Mo (110), bare, reaction MoO2Cl2 → MoOCl2* + O* at a full inhibitor layer of butanoic acid (bound by nPrCOOH → C4H7O* + O* + ½ H2; 3.9 per nm²), supercell area 1.54 nm², p_gas = 10 Pa / transition-state theory on optB88-vdW//r2SCAN+rVV10 (remark: not checked against measurements; a lower path may exist; from a constrained structure, not a true saddle; the inhibitors move aside, over an unknown barrier; the rate leaves out the wait in a deeper state, so may be far too fast; the top may be a constrained point on the way into the layer; with estimated vibrations) / log10 of the net turnover frequency in s⁻¹ at 250 °C, neglecting competing reactions: 1.8 / log10 of the net turnover frequency in s⁻¹ at 400 °C, neglecting competing reactions: 1.1 / log10 of the net turnover frequency in s⁻¹ at 550 °C, neglecting competing reactions: -1.3